DFT results

ZrSn₃S₈ (C2/m, #12), two-dimensional crystal, layer count 2 by PBE0@PBE → EA 5.13 eV
KAgBr₂ (P3̄m1, #164), (101̄0) face, slab thickness = 7.3 Å by r²SCAN → EA 2.82 eV
NaLaTi2O6 (I-42m), (100) surface, 5.5 Å film by PBEsol+U → EA 2.05 eV
hexagonal yttrium oxysulphide (P3̄m1, #164), (112̄0) face, slab thickness = 5.7 Å by HSE06@PBE → EA 1.79 eV